Computed values

Sr3Rh4Si4 (Immm) / DFT (r2SCAN) / L* (CIELAB colour): 79 / color coordinate a*: -1 / b* value: 5 / CIELAB chroma C*: 5